First-principles data

ZnRh2Mo(1 1 0) [P4/mmm], 7.9 Å thick; r²SCAN; work function: 4.70 eV
BiSnNi(11-20) [R-3m], 8.5 Å thick; BEEF-vdW; work function: 4.49 eV
CaAu2Si2 [I4/mmm], (100) surface, 6.5 Å film; HSE12+SOC (remark: doubtful); work function: 4.19 eV
TaNbMoP3 [Amm2], (010) surface, 6.5 Å film; HSE06 (remark: doubtful: the cells may differ in a second way, such as a distortion that only some of them made, so their differences needn't come from the stated change); work function: 4.28 eV